Simulation summary

crystal & space group & case & functional & remark & result \\
\hline
gallium arsenide (GaAs) & - & vanadium substitutional on gallium, charge 0, spin 1, about Td symmetry, nucleus: As with 4 Ga at 2.45 to 2.46 Å, 6.18 Å from the atom with the most spin, mean of 12 alike & HSE06 & - & quadrupole coupling constant e²qQ/h of ⁷⁵As 1.47 MHz; Voronoi atomic spin population ρ -0.003 electrons; PAW-sphere p spin population of the atom -0.002 electrons \\
aluminum nitride (AlN) & - & $\mathrm{Y_{Al}}$–$\mathrm{B_{Al}}$ complex, charge -1, Cs symmetry, local vibrational mode: the 2nd highest of 3, mostly of atoms other than the defect's B, in a phonon gap & r2SCAN & its lab check passed, but had no case like this & harmonic frequency ω 607 cm-1; harmonic vibrational frequency with one ¹⁴N atom 1.60 Å from the defect's B replaced by ¹⁵N 600 cm-1 \\
argutite (GeO$_{2}$) & - & $\mathrm{Sc_{Ge}}$, charge 0, spin 1/2, about Cs symmetry, nucleus: Ge with 6 O at 1.81 to 1.95 Å, 1.95 Å from the atom with the most spin & PBEsol on HSE06 geometries & - & ⁷³Ge quadrupolar coupling constant 18.4 MHz; Voronoi atomic spin population ρ -0.004 electrons \\
the reaction CHCHCCHCHCHO* + O* → CHCHCCHCHCO* + OH* on Rh(100) & - & - & r²SCAN+rVV10//rev-vdW-DF2 & not checked against measurements & reaction energy E$_{rxn}$, non-interacting separate adsorbates -0.43 eV \\
In$_{4}$AsP$_{3}$ & P-43m, No. 215 & $\mathrm{Pd_{i}}$, chemically ordered alloy & G0W0 from r²SCAN + r²SCAN+rVV10 relaxation energies & a lower state may be missing; less sure for a partly filled d or f shell; not converged with the cell's size; not checked against measurements & donor level (+/0) above E$_{v}$ 0.19 eV \\
an O vacancy with added 2 H near the interface of amorphous HfO2 on amorphous Al2O3 & - & 0.1 Å into the amorphous Al2O3 from interface 1 & r2SCAN & one site in one model; the defect moves or rebonds away from this site; a lower structure may be missing; the passivant doesn't stay bonded at the defect; its depth differs with its charge; not checked against measurements & energy released on binding 2 free H atoms, for E$_{F}$ = E$_{VBM}$ of amorphous HfO$_{2}$ 8.35 eV; E$_{b}$ relative to 2 free H atoms (positive if bound), E$_{F}$ at midgap of a-HfO$_{2}$ 3.90 eV \\
amorphous indium gallium zinc oxide with an atomic ratio of In:Ga:Zn = 3:2:1 & - & O atom (bonded to 1 In and 2 Zn; 2.82 Å from the defect) at interstitial H (charge +1; as a hydroxyl; nearest metals Ga at 2.4 Å, Zn at 2.5 Å, Ga at 2.8 Å, Zn at 2.9 Å and Ga at 3.1 Å) & HSE06 on r²SCAN geometries & such values missed their lab check; a learned potential made the glass & C_Q(¹⁷O) -4.67 MHz \\
Ge & - & $\mathrm{C_{Ge}}$–$\mathrm{Bi_{Ge}}$ complex, at the measured lattice, charge -1, atom: C with 3 Ge at 1.98 to 2.00 Å, part of the defect & PBEsol ΔSCF on r²SCAN geometries & such values missed their lab check; one k-point can split like atoms by about 0.3 eV; less sure, as charge may have moved towards the hole & C 1s core-level shift with respect to C_Ge in the 0 charge state -1.34 eV \\
gas-phase dissociative electron attachment e⁻ + MoF5(hmds) → MoF4(hmds)⁻ + F & - & hmds: bis(trimethylsilyl)amido & PBE0-D3(BJ)//ωB97X-D3(BJ) & not checked against measurements & E$_{th}$ (thermochemical, 0 K) 0.62 eV \\
reaction WOF4* + Si* → WOF3* + SiF* on Si-terminated tetragonal WSi2(112) precovered with 12.9 O per nm² & - & 1.24 nm² surface supercell & optB88-vdW//rev-vdW-DF2 & the same calculation in rev-vdW-DF2 missed its lab check on clean surfaces' barriers; the barrier may be too high, as the path starts above the reactants' lowest state; the surface itself rearranges; the layer rearranges into a higher form than its reference, and a lower one may exist; may include a further rebuilding of the surface; the clean surface was searched harder than the layer; it binds differently on the clean surface & ΔE$_{a}$,app (covered − clean), with gas-phase reference states 3.60 eV \\
transition state of the gas-phase protolysis Pt(CH3)CpI2 + HI → PtCpI3 + CH4 & - & singlet PES & ωB97X-D3(BJ) & - & Pt-C distance (breaking bond) 2.25 Å; Mayer bond order of the breaking Pt–C bond 0.58; H-I distance (breaking bond) 2.22 Å; Mayer bond order of the breaking H–I bond 0.44; length of the forming Pt–I bond 3.78 Å; Mayer bond order of the forming Pt-I bond 0.09 \\
β-Ga$_{2}$O$_{3}$ & C2/m, No. 12 & $\mathrm{V_{Ga}}$–$\mathrm{Zr_{Ga}}$ complex, Ga sites with 4 O at avg. 1.84 Å and 6 O at avg. 2.00 Å, spin moment 1 μB for charge -1 and 0 μB for charge -2, metastable state at charges -1 and -2 & HSE06 & one charge is never the lowest (negative U); such energies were too low in their lab check & vertical emission energy for radiative capture of an electron by the defect in charge state -1 0.81 eV; vertical absorption energy for exciting an electron from the defect at charge -2 to the conduction band 3.34 eV \\
amorphous In-Ga oxide (In:Ga = 1:5) & - & Ga atom (bonded to 4 O at 1.82 to 1.86 Å), defect-free, quenched sample 3 & HSE06 on r²SCAN geometries & such values missed their lab check; a learned potential made the glass & quadrupole interaction constant C_Q of the ⁷¹Ga nucleus -15.4 MHz \\
diamond cubic Si & Fd-3m & Au on Si's site next to Ge on Si's site, charge 0, spin 3/2, about C3v symmetry, nucleus: Si with 4 Si at 2.35 to 2.36 Å, 6.02 Å from the atom with the most spin, mean of 3 alike & HSE06 & the ground state is unsure; the isotropic part lacks core polarization & smallest-magnitude principal value of the ²⁹Si hyperfine tensor -5.42 MHz; ²⁹Si principal hyperfine coupling constant (intermediate in magnitude) -5.59 MHz; largest-magnitude principal value of the ²⁹Si hyperfine tensor -9.92 MHz \\
amorphous In-Ga-O with In:Ga = 3:1 & - & In atom (bonded to 6 O; 2.81 Å from the defect) at interstitial H (charge -1; as a hydroxyl; nearest metals In at 2.4 Å, Ga at 2.6 Å, In at 2.6 Å, In at 2.7 Å and In at 2.8 Å) & r2SCAN & such values missed their lab check, which had only other elements; a learned potential made the glass; it may ionize in a larger cell; metals trap two of the electrons, and in HSE06 such forms are almost never as stable as charge +1 & ¹¹⁵In NMR quadrupolar coupling parameter C_Q 102 MHz; quadrupolar asymmetry 0.31 \\
amorphous In-Ga-O with In:Ga = 1:2 & - & O atom (bonded to 1 In and 3 Ga; 3.13 Å from the defect) at an O vacancy (charge 0; the missing O was bonded to 3 In and 1 Ga; nearest metals Ga at 1.8 Å, In at 2.0 Å, In at 2.0 Å, In at 2.8 Å and In at 3.6 Å) & LAK on r²SCAN geometries & such values missed their lab check; a learned potential made the glass; the sign means little, as η is near 1 & C_Q(¹⁷O) 3.75 MHz \\